Simulation summary

(101) surface of α-cristobalite SiO$_{2}$ with 4.9 Q³ silanols/nm², band of the O-H stretch of weakly hydrogen-bonded OH bonded to Hf and Si (one mode per cell) at the reacting site after the step Hf-O-H* + HfCl4 → Hf-O-HfCl3* + HCl (earlier: HfCl4 binds at O-H and loses Cl as HCl, then H2O replaces the grafted group's Cl with OH, releasing HCl (three times)), cell area 1.6 nm²
functional: GGA-PBEsol
remark: the product may have lower forms
average length of the stretching bonds: 0.990 Å

clean Si(001)-(2×1) surface, band of the Si-Si stretch of SiH bonded to two Cl and Si (mixed with the motion of the slab's own bonds; symmetric Si-Cl stretch of Cl bonded to Si; one mode per cell) at the reacting site after the step SiH2Cl2(g) → SiHCl2* + H* (at the two atoms of one dimer (bare Si and bare Si)), cell area 2.4 nm²
functional: r2SCAN+rVV10
remark: the product may have lower forms
average length of the stretching bonds: 2.319 Å
Cartesian force constant of the bonded pair projected onto the bond axis: 9.9 eV/Å²
relative contribution of the named vibration to the band: 29 %